Simulation summary

[optB88-vdW//rev-vdW-DF2] the reaction NH3* + I* → NH2* + HI* on Mo(321) precovered with 6.3 I per nm², 1.11 nm² cell (remark: the same calculation in rev-vdW-DF2 missed its lab check on clean surfaces' barriers; an adsorbed state may be short-lived): reverse activation barrier from the separately adsorbed products = 0.87 eV
[optB88-vdW//rev-vdW-DF2] Si3H8* → SiH3SiH2* + SiH3* over NiSi(111) terminated by Ni and Si, Cl precoverage 6.9 nm⁻², in-plane cell area 1.16 nm² (remark: the same calculation in rev-vdW-DF2 missed its lab check on clean surfaces' barriers): reverse activation barrier from the separately adsorbed products = 2.73 eV, transition-state energy referenced to the vapor-phase reactant = 1.56 eV
[rev-vdW-DF2] C54-TiSi2(111) surface step SiHCl3(a) → SiHCl2(a) + Cl(a) (Si-terminated, 4.4 CH3CH(CH3)O/nm² preadsorbed), in-plane cell area 1.36 nm² (remark: this method missed its lab check on clean surfaces' barriers; the surface itself rearranges; the layer rearranges into a higher form than its reference, and a lower one may exist; an adsorbed state may be short-lived; the layer has a lower arrangement that the search missed; counts from the reactant's rearranged layer; the search may have missed a lower arrangement of the layer; the barrier may be too low, as DFT didn't follow the whole path; a lower path may have been missed): reverse activation barrier from the separately adsorbed products = 0.91 eV